First-principles data

Within r2SCAN, Sc6GeC2S3 (C2/m) is found to have a nearest neighbours (Sc–C) of 2.31 Å, a nearest neighbours (Sc–S) of 2.53 Å and a nearest neighbours (Sc–Ge) of 2.60 Å.
Within r2SCAN, Pd6PtGa2 (Fmmm) is found to have a nearest neighbours (Pd–Ga) of 2.59 Å and a nearest neighbours (Pd–Pt) of 2.70 Å.
Within r2SCAN, Zn₃AgCuLa (P6̄m2) is found to have a nearest neighbours (Zn–Zn) of 2.60 Å, a nearest neighbours (Cu–Zn) of 2.63 Å, a nearest neighbours (Ag–Zn) of 2.69 Å and a nearest neighbours (La–Cu) of 3.10 Å.
Within r2SCAN, Nb₅ScC₆ (C2/m) is found to have a nearest neighbours (Nb–C) of 2.23 Å and a nearest neighbours (Sc–C) of 2.26 Å.
Within r2SCAN, Al₃AuCu₂Zr₃ (P6̄2m) is found to have a nearest neighbours (Cu–Al) of 2.51 Å, a nearest neighbours (Au–Al) of 2.65 Å and a nearest neighbours (Zr–Au) of 2.83 Å.
cobalt distannide (CoSn₂) (Cmce) was studied in r2SCAN, where its nearest neighbours (Co–Sn) equals 2.68 Å.
Within r2SCAN, Au₂PtFe (P4mm) is found to have a nearest neighbours (Fe–Pt) of 2.62 Å, a nearest neighbours (Fe–Au) of 2.75 Å and a nearest neighbours (Au–Au) of 2.82 Å.
Within r2SCAN, Sc3PS2 (P-3m1) is found to have a nearest neighbours (Sc–P) of 2.60 Å and a nearest neighbours (Sc–S) of 2.61 Å.
Within r²SCAN+rVV10, MgYKSe₃ (Cmcm) is found to have a nearest neighbours (Mg–Se) of 2.51 Å, a nearest neighbours (Y–Se) of 2.88 Å and a nearest neighbours (K–Se) of 3.32 Å.
Within r²SCAN+rVV10, Sn₅SrSe₆ (C2/m) is found to have a nearest neighbours (Sn–Se) of 2.99 Å and a nearest neighbours (Sr–Se) of 3.06 Å.
Within r2SCAN, Ca2YMgO (P4/mmm) is found to have a nearest neighbours (Y–O) of 2.31 Å, a nearest neighbours (Ca–O) of 2.55 Å and a nearest neighbours (Ca–Mg) of 3.45 Å.
Within r²SCAN+rVV10, Sr5Sb2OS (P4/mmm) is found to have a nearest neighbours (Sr–O) of 2.43 Å, a nearest neighbours (Sr–S) of 2.87 Å and a nearest neighbours (Sr–Sb) of 3.37 Å.